According to GGA-PBEsol, LuScTa2O8 (lutetium scandium tantalum oxide) in P2, monoclinic (remark: doubtful) has a hole mass (harmonic mean over directions) of 2.946 m_e.

At the PBE+D3(BJ) level, V2Mo2O11 (vanadium molybdenum oxide) in R-3m, rhombohedral (-1.5% uniaxial strain along [0001], other dimensions held) (remark: doubtful) shows a hole mass (harmonic mean over directions) of 2.106 m_e.

According to AM05, YAlO3 (yttrium aluminum oxide) in R32, rhombohedral (remark: doubtful) has a hole mass (harmonic mean over directions) of 1.679 m_e.

According to LDA, ordered In0.25Ga0.75Se in P3m1, trigonal has a hole mass (harmonic mean over directions) of 0.119 m_e.

At the optB88-vdW level, BaAl2HfO6 (barium aluminum hafnium oxide) in P4/mmm, tetragonal shows a hole mass (harmonic mean over directions) of 2.045 m_e.

According to GGA-PBE, InGaAl2O6 in R3 (+2% biaxial strain in the (0001) plane, other dimensions held) (remark: doubtful) has a hole mass (harmonic mean over directions) of 3.247 m_e.

According to MS2, GeSi5C5Sn in R3, rhombohedral has a hole mass (harmonic mean over directions) of 0.607 m_e.

According to LDA, YSc4InN6 (yttrium scandium indium nitride) in Cm, monoclinic (-3% uniaxial strain along [010]) has a hole mass (harmonic mean over directions) of 0.379 m_e.

At the GGA-PBEsol level, ordered MgS0.5Se0.25Te0.25 in P3m1, trigonal shows a hole mass (harmonic mean over directions) of 0.474 m_e.

At the PBE+D3(BJ) level, SrCa2F6 (strontium calcium fluoride) in P-3m1, trigonal shows a hole mass (harmonic mean over directions) of 2.422 m_e.

At the GGA-PBEsol level, Ba3SrTa2O9 (barium strontium tantalum oxide) in P-3m1, trigonal (+1% biaxial strain in the (11-20) plane) shows a hole mass (harmonic mean over directions) of 1.562 m_e, an energy relative to the unstrained cell of 1.545 meV/atom and a mean in-plane stress, positive in tension of 1.749 GPa.

According to rev-vdW-DF2, BaCaTi2O6 in P4/mmm (+6.75% shear strain between [110] and [001]) has a hole mass (harmonic mean over directions) of 1.146 m_e.